{"compound": "CuSe3O9", "space_group": "Cc, monoclinic", "method": "r²SCAN+U", "ΔE_f [eV per atom]": -0.68}
{"compound": "ZrP2Se", "space_group": "Pm, monoclinic", "method": "r²SCAN+rVV10", "lightness in the CIE L*a*b* color space": 70, "CIE a*": -3, "CIELAB b*": 3, "C* (CIELAB color)": 5}